Computed values

Formula, Space group, System, Theory, Remark, Electronic DOS in a window of about ±0.4 eV centered on the Fermi energy [states/eV per atom]
HfTaTe4, P2/m, "Bi substituting for Te (next to 2 Hf and 1 Ta), 1 in 16", r2SCAN+D3(BJ), "doubtful: the cells may differ in a second way, such as a distortion that only some of them made, so their differences needn't come from the stated change", 0.411
CGe₃Si₄, P4̄3m, "neutral C-on-Si antisite, 32-atom supercell", r²SCAN, -, 0.082